DFT results

compound, case, theory, remark, result
an O vacancy with added 2 H near the interface of amorphous SiO2 on amorphous InGaZnO4, 5.6 Å into the amorphous SiO2 from interface 1, DFT (r2SCAN), one site in one model; includes a wider rearrangement of the stack; an unsure charge correction; the passivant doesn't stay bonded at the defect; not checked against measurements, "binding energy against dissociation into 2 free H atoms (positive = bound), at EF = EV of amorphous InGaZnO₄ 7.66 eV; E_bind(2 H) referenced to free atoms, positive for binding, at EF = midgap of a-InGaZnO₄ 6.15 eV; E_bind(2 H) referenced to free atoms, positive for binding, at EF = EC of a-InGaZnO₄ 4.64 eV"
an O vacancy with added 2 H near the interface of monoclinic HfO2(001) on amorphous SiO2, 2.0 Å into the amorphous SiO2 from interface 1, DFT (r2SCAN), one site in one model; a nearby site is lower; a lower state of another sort isn't counted; not checked against measurements, energy released on binding 2 free H atoms at constant charge 0 5.14 eV; binding energy (positive if bound) relative to 2 free H atoms (Fermi level at the CBM of monoclinic HfO2) 5.14 eV